CsTlF2 [Amm2] was studied in DD-r2SCANH, where its computed minimum vertical band gap equals 5.942 eV.
Within PBEsol+D3(BJ), CdSnO$_2$ [#25] (under an applied pressure of 8 GPa) (remark: doubtful: the gap is so narrow that the bands may be crossed or inverted) is found to have a computed minimum vertical band gap of 0.680 eV.
Pb$_2$GaO$_3$Br [#129] (under an applied pressure of 9 GPa) was studied in DFT-HSE06, where its computed minimum vertical band gap equals 2.632 eV.
BaSrSc2F10 [C2] was studied in DFT-HSE06, where its computed minimum vertical band gap equals 9.021 eV.